Simulation summary

With r²SCAN+D3(BJ), we obtain for Ge3 S5 Se5 Sn2 in P3m1 a lowest optical phonon at the zone centre (negative if imaginary) of 13.91 cm⁻¹.